Task: estimate the HSE06 (partly with r2SCAN force constants) + T-matrix and Boltzmann transport result for Pb on C's site in 4H-SiC [P63mc] (4H polytype, hexagonal (h) C site, neutral, 1e20 defects/cm³) (remark: the same calculation in r2SCAN missed its lab check; from a small supercell, whose images affect the defect strongly).
Answer: mode-averaged phonon-defect scattering rate at 2 THz with only the interatomic force constants (IFCs) perturbed 0.14 ns⁻¹, mode-averaged phonon-defect scattering rate at 3 THz with only the interatomic force constants (IFCs) perturbed 0.72 ns⁻¹, mode-averaged phonon-defect scattering rate at 4 THz with only the interatomic force constants (IFCs) perturbed 2.5 ns⁻¹, mode-averaged phonon-defect scattering rate at 6 THz with only the interatomic force constants (IFCs) perturbed 24 ns⁻¹, mode-averaged phonon-defect scattering rate at 8 THz with only the interatomic force constants (IFCs) perturbed 190 ns⁻¹ and mode-averaged phonon-defect scattering rate at 12 THz with only the interatomic force constants (IFCs) perturbed 110 ns⁻¹

Task: estimate the r2SCAN + T-matrix and Boltzmann transport result for the Fe interstitial (Feᵢ) in monoclinic Ga₂O₃ (charge state +1, 3 unpaired electrons, free-carrier scattering neglected, defect concentration 1 × 10²⁰ cm⁻³) (remark: this method missed its lab check on dopants that give free carriers; the defect's scattering is probably a little low; leaves out scattering by the defect's spin or reorientation; the longest shear waves are probably too slow; rough, as an atom is too loosely held to be harmonic).
Answer: mode-averaged phonon-defect scattering rate at 1 THz with only the interatomic force constants (IFCs) perturbed 0.62 ns⁻¹

Task: estimate the HSE06 (partly with r2SCAN force constants) + T-matrix and Boltzmann transport result for H on O's site in monoclinic HfO2 [P21/c] (threefold O site, charge +1, no free-carrier scattering, 1e20 defects/cm³) (remark: the same calculation in r2SCAN missed its lab check on dopants that give free carriers; the defect's scattering is probably a little low; the host's anharmonic force constants fit less well than usual).
Answer: mode-averaged phonon-defect scattering rate at 1.5 THz with only the interatomic force constants (IFCs) perturbed 1.2 ns⁻¹, mode-averaged phonon-defect scattering rate at 2 THz with only the interatomic force constants (IFCs) perturbed 4.5 ns⁻¹, mode-averaged phonon-defect scattering rate at 3 THz with only the interatomic force constants (IFCs) perturbed 18 ns⁻¹, mode-averaged phonon-defect scattering rate at 4 THz with only the interatomic force constants (IFCs) perturbed 26 ns⁻¹, mode-averaged phonon-defect scattering rate at 6 THz with only the interatomic force constants (IFCs) perturbed 58 ns⁻¹ and mode-averaged phonon-defect scattering rate at 8 THz with only the interatomic force constants (IFCs) perturbed 78 ns⁻¹

Task: estimate the PBEsol (partly with r2SCAN force constants) + T-matrix and Boltzmann transport result for the H interstitial (Hᵢ) in 2H-AlN (charge state -1, free-carrier scattering neglected, defect concentration 1 × 10²⁰ cm⁻³) (remark: the same calculation in r2SCAN missed its lab check on dopants that give free carriers; the defect's scattering is probably a little low).
Answer: mode-averaged phonon-defect scattering rate at 2 THz with only the interatomic force constants (IFCs) perturbed 0.21 ns⁻¹, mode-averaged phonon-defect scattering rate at 3 THz with only the interatomic force constants (IFCs) perturbed 0.96 ns⁻¹, mode-averaged phonon-defect scattering rate at 4 THz with only the interatomic force constants (IFCs) perturbed 2.7 ns⁻¹, mode-averaged phonon-defect scattering rate at 6 THz with only the interatomic force constants (IFCs) perturbed 12 ns⁻¹, mode-averaged phonon-defect scattering rate at 8 THz with only the interatomic force constants (IFCs) perturbed 48 ns⁻¹ and mode-averaged phonon-defect scattering rate at 12 THz with only the interatomic force constants (IFCs) perturbed 37 ns⁻¹

Task: estimate the HSE06 (partly with r2SCAN force constants) + T-matrix and Boltzmann transport result for Nb at the Si position (NbSi) in β-Si₃N₄ [P6₃/m, #176] (charge state +1, free-carrier scattering neglected, defect concentration 1 × 10²⁰ cm⁻³) (remark: the same calculation in r2SCAN missed its lab check on dopants that give free carriers; the defect's scattering is probably a little low; this method makes the pure crystal's conductivity far too high).
Answer: mode-averaged phonon-defect scattering rate at 2 THz with only the interatomic force constants (IFCs) perturbed 0.86 ns⁻¹, mode-averaged phonon-defect scattering rate at 3 THz with only the interatomic force constants (IFCs) perturbed 10 ns⁻¹, mode-averaged phonon-defect scattering rate at 4 THz with only the interatomic force constants (IFCs) perturbed 16 ns⁻¹, mode-averaged phonon-defect scattering rate at 6 THz with only the interatomic force constants (IFCs) perturbed 95 ns⁻¹, mode-averaged phonon-defect scattering rate at 8 THz with only the interatomic force constants (IFCs) perturbed 97 ns⁻¹ and mode-averaged phonon-defect scattering rate at 12 THz with only the interatomic force constants (IFCs) perturbed 77 ns⁻¹

Task: estimate the r2SCAN + T-matrix and Boltzmann transport result for the O interstitial (Oᵢ) in zincblende GeSi (ordered host, 1×10²⁰ defects per cm³ in charge state 0) (remark: this method missed its lab check; the real, disordered material conducts heat much less well; rough, as an atom is too loosely held to be harmonic).
Answer: mode-averaged phonon-defect scattering rate at 0.5 THz with only the interatomic force constants (IFCs) perturbed 0.0020 ns⁻¹, mode-averaged phonon-defect scattering rate at 1 THz with only the interatomic force constants (IFCs) perturbed 0.080 ns⁻¹, mode-averaged phonon-defect scattering rate at 1.5 THz with only the interatomic force constants (IFCs) perturbed 85 ns⁻¹, mode-averaged phonon-defect scattering rate at 2 THz with only the interatomic force constants (IFCs) perturbed 7.8 ns⁻¹, mode-averaged phonon-defect scattering rate at 3 THz with only the interatomic force constants (IFCs) perturbed 47 ns⁻¹ and mode-averaged phonon-defect scattering rate at 4 THz with only the interatomic force constants (IFCs) perturbed 29 ns⁻¹

Task: estimate the PBEsol (partly with r2SCAN force constants) + T-matrix and Boltzmann transport result for P at the Zn position (PZn) in rhombohedral GaInZnO₄ [R3m, #160] (ordered host, 1×10²⁰ defects per cm³ in charge state +3, excluding free-carrier scattering) (remark: the same calculation in r2SCAN missed its lab check on dopants that give free carriers; the defect's scattering is probably a little low; the real, disordered material conducts heat much less well).
Answer: mode-averaged phonon-defect scattering rate at 0.5 THz with only the interatomic force constants (IFCs) perturbed 0.12 ns⁻¹, mode-averaged phonon-defect scattering rate at 1 THz with only the interatomic force constants (IFCs) perturbed 2.0 ns⁻¹, mode-averaged phonon-defect scattering rate at 1.5 THz with only the interatomic force constants (IFCs) perturbed 13 ns⁻¹, mode-averaged phonon-defect scattering rate at 2 THz with only the interatomic force constants (IFCs) perturbed 88 ns⁻¹, mode-averaged phonon-defect scattering rate at 3 THz with only the interatomic force constants (IFCs) perturbed 110 ns⁻¹ and mode-averaged phonon-defect scattering rate at 4 THz with only the interatomic force constants (IFCs) perturbed 120 ns⁻¹

Task: estimate the PBEsol (partly with r2SCAN force constants) + T-matrix and Boltzmann transport result for S on a lattice site (SSi) in c-Si (defect charge +1, spin moment 1 μB, 1×10²⁰ defects per cm³, phonon-electron scattering not included) (remark: the same calculation in r2SCAN missed its lab check on dopants that give free carriers; leaves out scattering by the defect's spin or reorientation; from a small supercell, whose images affect the defect strongly).
Answer: mode-averaged phonon-defect scattering rate at 1 THz with only the interatomic force constants (IFCs) perturbed 0.37 ns⁻¹, mode-averaged phonon-defect scattering rate at 1.5 THz with only the interatomic force constants (IFCs) perturbed 2.2 ns⁻¹, mode-averaged phonon-defect scattering rate at 2 THz with only the interatomic force constants (IFCs) perturbed 9.8 ns⁻¹, mode-averaged phonon-defect scattering rate at 3 THz with only the interatomic force constants (IFCs) perturbed 130 ns⁻¹, mode-averaged phonon-defect scattering rate at 4 THz with only the interatomic force constants (IFCs) perturbed 79 ns⁻¹ and mode-averaged phonon-defect scattering rate at 6 THz with only the interatomic force constants (IFCs) perturbed 69 ns⁻¹